First-principles data

compound, space group, system, method, remark, result
baddeleyite-type HfO2, -, "Si_Hf–Ta_Hf center, in its lowest form at each charge", HSE06, the supercell may bias an open shell's anisotropy; not checked against measurements, lowest principal value of the elastic dipole (positive if it expands the crystal) (charge 0) -8.5 eV; middle principal value of the elastic dipole (positive if it expands the crystal) (charge 0) -0.8 eV; highest principal value of the elastic dipole (positive if it expands the crystal) (charge 0) 0.9 eV
corundum (Al2O3), -, "Hf_Al–V_O center, in its lowest form at each charge", HSE06, the supercell may bias an open shell's anisotropy; not checked against measurements, lowest principal value of the elastic dipole (positive if it expands the crystal) (charge 0) 8.6 eV; middle principal value of the elastic dipole (positive if it expands the crystal) (charge 0) 11.9 eV; highest principal value of the elastic dipole (positive if it expands the crystal) (charge 0) 16.5 eV
wurtzite GaN, No. 186, "Sn_Ga–H_i center, in its lowest form at each charge", r²SCAN, the pair may not be bound; not checked against measurements, "lowest principal value of the elastic dipole (positive if it expands the crystal) (charge +2, Fermi level at the valence band top) 10.8 eV; middle principal value of the elastic dipole (positive if it expands the crystal) (charge +2, Fermi level at the valence band top) 14.5 eV; highest principal value of the elastic dipole (positive if it expands the crystal) (charge +2, Fermi level at the valence band top) 18.6 eV"
monoclinic Ga2O3, -, "S_O–Zn_Ga center, in its lowest form at each charge", HSE06, not checked against measurements, "lowest principal value of the elastic dipole (positive if it expands the crystal) (charge +3, Fermi level at the valence band top) 12.4 eV; middle principal value of the elastic dipole (positive if it expands the crystal) (charge +3, Fermi level at the valence band top) 22.6 eV; highest principal value of the elastic dipole (positive if it expands the crystal) (charge +3, Fermi level at the valence band top) 39.1 eV"